First-principles data

According to r2SCAN, Ra2AlAmO5 (P21, monoclinic) has a depth of the opposite-spin VBM below the overall VBM of 2.72 eV and an energy of the other spin channel's band edge above the conduction band minimum of 0.82 eV.
According to r2SCAN+U, Cs2TlVOF5 (I4mm, tetragonal) has a depth of the opposite-spin VBM below the overall VBM of 1.32 eV and an energy of the other spin channel's band edge above the conduction band minimum of 0.76 eV.
At the r2SCAN level, Pb2GdAl3O8 (Pn-3m, cubic) shows a depth of the opposite-spin VBM below the overall VBM of 0.06 eV and an energy of the other spin channel's band edge above the conduction band minimum of 0.03 eV.
According to r2SCAN+U, Ag2CuF4 (Cmmm, orthorhombic) has a depth of the opposite-spin VBM below the overall VBM of 0.02 eV and an energy of the other spin channel's band edge above the conduction band minimum of 0.41 eV.
At the r2SCAN+rVV10 level, Cs3Sc2CrSe6 (C2/m) shows a depth of the opposite-spin VBM below the overall VBM of 0.04 eV and an energy of the other spin channel's band edge above the conduction band minimum of 0.13 eV.
According to r2SCAN+U, MnIn2VCl6 (P-1, triclinic) has a depth of the opposite-spin VBM below the overall VBM of 0.92 eV and an energy of the other spin channel's band edge above the conduction band minimum of 0.18 eV.
According to r2SCAN+U+rVV10, CsMnAcBr6 (P-31c, trigonal) has a depth of the opposite-spin VBM below the overall VBM of 0.61 eV and an energy of the other spin channel's band edge above the conduction band minimum of 0.25 eV.
According to r2SCAN, K2F3 (Imma, orthorhombic) has a depth of the opposite-spin VBM below the overall VBM of 0.00 eV and an energy of the other spin channel's band edge above the conduction band minimum of 5.50 eV.
At the r2SCAN+U level, HgCrMoF6 (P-31c, trigonal) shows a depth of the opposite-spin VBM below the overall VBM of 0.02 eV and an energy of the other spin channel's band edge above the conduction band minimum of 0.88 eV.
At the r2SCAN level, KCu3O2(AsO4)2 (C2/m, monoclinic) shows a depth of the opposite-spin VBM below the overall VBM of 0.17 eV and an energy of the other spin channel's band edge above the conduction band minimum of 0.11 eV.
At the r2SCAN+U level, In2GaNpCl6 (R3, rhombohedral) shows a depth of the opposite-spin VBM below the overall VBM of 0.79 eV and an energy of the other spin channel's band edge above the conduction band minimum of 0.25 eV.
At the r2SCAN+U level, RbCo(SeO4)2 (P-1, triclinic) shows a depth of the opposite-spin VBM below the overall VBM of 0.05 eV and an energy of the other spin channel's band edge above the conduction band minimum of 2.81 eV.
At the r2SCAN+rVV10 level, C22H16CuN10O6 (P-1) shows a depth of the opposite-spin VBM below the overall VBM of 0.13 eV and an energy of the other spin channel's band edge above the conduction band minimum of 0.82 eV.
At the r2SCAN+U level, Na6CuF8 (I4/mmm, tetragonal) shows a depth of the opposite-spin VBM below the overall VBM of 0.52 eV and an energy of the other spin channel's band edge above the conduction band minimum of 2.50 eV.
At the r2SCAN+rVV10 level, ordered K1.5Li0.5PuS3 (C2/m, monoclinic) shows a depth of the opposite-spin VBM below the overall VBM of 0.81 eV and an energy of the other spin channel's band edge above the conduction band minimum of 1.30 eV.
According to r2SCAN+U, KCr(CO3)(PO4) (P21, monoclinic) has a depth of the opposite-spin VBM below the overall VBM of 0.47 eV and an energy of the other spin channel's band edge above the conduction band minimum of 1.74 eV.
According to r2SCAN, KLiPuS3 (Cmcm, orthorhombic) has a depth of the opposite-spin VBM below the overall VBM of 0.67 eV and an energy of the other spin channel's band edge above the conduction band minimum of 1.17 eV.
According to r2SCAN+U, Mn2In2O7 (Fd-3m, cubic) has a depth of the opposite-spin VBM below the overall VBM of 0.00 eV and an energy of the other spin channel's band edge above the conduction band minimum of 0.37 eV.
At the r2SCAN+U+rVV10 level, PbMnCl6 (C2/c) shows a depth of the opposite-spin VBM below the overall VBM of 0.05 eV and an energy of the other spin channel's band edge above the conduction band minimum of 1.70 eV.
At the r2SCAN+rVV10 level, AgUBr6 (P-31m) shows a depth of the opposite-spin VBM below the overall VBM of 0.03 eV and an energy of the other spin channel's band edge above the conduction band minimum of 0.39 eV.
At the r2SCAN+U level, La4MnSi3O13 (P63, hexagonal) shows a depth of the opposite-spin VBM below the overall VBM of 0.65 eV and an energy of the other spin channel's band edge above the conduction band minimum of 0.11 eV.
At the r2SCAN+U level, MnSbPoO6 (Cc, monoclinic) shows a depth of the opposite-spin VBM below the overall VBM of 0.80 eV and an energy of the other spin channel's band edge above the conduction band minimum of 0.96 eV.
According to r2SCAN+U+rVV10, Na2MnAuBr6 (P1) has a depth of the opposite-spin VBM below the overall VBM of 0.11 eV and an energy of the other spin channel's band edge above the conduction band minimum of 3.01 eV.
According to r2SCAN+U, KNaWF6 (P-31c, trigonal) has a depth of the opposite-spin VBM below the overall VBM of 3.90 eV and an energy of the other spin channel's band edge above the conduction band minimum of 0.93 eV.
At the r2SCAN+U level, Ra2La4CuPtO10 (Cmmm, orthorhombic) shows a depth of the opposite-spin VBM below the overall VBM of 0.01 eV and an energy of the other spin channel's band edge above the conduction band minimum of 1.09 eV.
At the r2SCAN+rVV10 level, CoAu2(CN)8·8H2O (P-1) shows a depth of the opposite-spin VBM below the overall VBM of 0.63 eV and an energy of the other spin channel's band edge above the conduction band minimum of 0.25 eV.
At the r2SCAN+rVV10 level, RbMgNpTe3 (Cmcm) shows a depth of the opposite-spin VBM below the overall VBM of 1.05 eV and an energy of the other spin channel's band edge above the conduction band minimum of 0.45 eV.
At the r2SCAN level, TlCrS2 (R3m) shows a depth of the opposite-spin VBM below the overall VBM of 0.08 eV and an energy of the other spin channel's band edge above the conduction band minimum of 0.25 eV.
At the r2SCAN+U level, Ba7CoV6O21Cl4 (Cmcm) shows a depth of the opposite-spin VBM below the overall VBM of 0.12 eV and an energy of the other spin channel's band edge above the conduction band minimum of 0.05 eV.
According to r2SCAN+rVV10, Re2O4Cl5 (P1, triclinic) has a depth of the opposite-spin VBM below the overall VBM of 0.80 eV and an energy of the other spin channel's band edge above the conduction band minimum of 0.48 eV.
At the r2SCAN+U level, Cs5PuO6 (C2/m, monoclinic) shows a depth of the opposite-spin VBM below the overall VBM of 0.02 eV and an energy of the other spin channel's band edge above the conduction band minimum of 0.24 eV.
At the r2SCAN+rVV10 level, PuHCl5 (C2/c) shows a depth of the opposite-spin VBM below the overall VBM of 0.76 eV and an energy of the other spin channel's band edge above the conduction band minimum of 1.28 eV.